Simulation summary

B3LYP-D4/C-PCM run on second transition state in the aqueous cleavage of the Zn-O bond of Zn(OH)(H2O)2-OIn(OH)2(H2O) (a cluster model of an oxide of In, Ga, Zn or Sn, such as IGZO or ITO) by H2O2 (keeping its O-O bond), 3 further explicit waters, etchant at 1 mol/L, a path on which the metal first binds the new group; at this point: H transfer finished: Zn-O distance (bond to the leaving group) = 2.052 Å, magnitude of the imaginary frequency = 695 cm-1
ωB97X-D3(BJ) run on pre-reactive complex for gas-phase ligand exchange between Nb(CH₃O)₅ and Zn(C₂H₅)₂ to form Nb(C₂H₅)(CH₃O)₄ and Zn(C₂H₅)(CH₃O), calculated as a singlet finished: Zn-O distance (bond that the reaction forms) = 2.23 Å, Zn-O Mayer bond order (bond that the reaction forms) = 0.16